Computed values

[PBEsol at r2SCAN's lattice] alpha-alumina, Li on the Al site, C3-symmetric defect with net charge -2: ⟨d(Li–O)⟩ over 3 O neighbors of the defect Li = 1.903 Å